Task: estimate the rev-vdW-DF2 result for the reaction Al(hfac)I* → Al(hfac)* + I* on Al/Cu-terminated θ-CuAl2(101) (hfac: hexafluoroacetylacetonate).
Answer: TS Al···I distance (bond cleavage) 3.57 Å, imaginary frequency of the transition state (magnitude, rigid slab) 40 cm⁻¹, net Bader charge of the adsorbate at the transition state -1.21 e and ZPE correction to the forward barrier -0.02 eV